DFT results

amorphous SiO2 with 4.1 OH per nm², reaction O-H* + MoO2Cl2 → O-MoO2Cl* + HCl at a full inhibitor layer of (diethylamino)trimethylsilane (bound by SiMe3(NEt2) + H* → SiC3H9* + C4H11N; 2.8 per nm²), 1.45 nm² cell, gas at 10 Pa; transition-state theory on ωB97M-V//r2SCAN+rVV10 (remark: not checked against measurements; one patch of a glass that a learned potential made; the slab has a lower form; with estimated vibrations); Arrhenius activation energy for reaction from the adsorbed state (400 °C): 1.07 eV; lg(k/s⁻¹) for the reaction starting from the adsorbed state, 400 °C: 3.4; log10(k_rev/s⁻¹) at 400 °C: 7.3; log10 of the probability of reaction per gas-surface collision at 400 °C: -10.2
Ru(0001) (clean surface), reaction HfCp2Cl2 → Hf(C5H5)2Cl* + Cl* (HfCp2Cl2 = dichlorobis(cyclopentadienyl)hafnium) at a full inhibitor layer of aniline (bound by aniline → C6H6N* + ½ H2; 1.9 per nm²), less one molecule per cell,, 1.57 nm² cell, gas at 10 Pa; transition-state theory on optB88-vdW//r2SCAN+rVV10 (remark: not checked against measurements; an unconfirmed saddle; with estimated vibrations); Arrhenius activation energy for reaction from the adsorbed state (250 °C): 0.11 eV; lg(k/s⁻¹) for the reaction starting from the adsorbed state, 250 °C: 12.1; log10(k_rev/s⁻¹) at 250 °C: 10.0; log10 of the probability of reaction per gas-surface collision at 250 °C: -3.2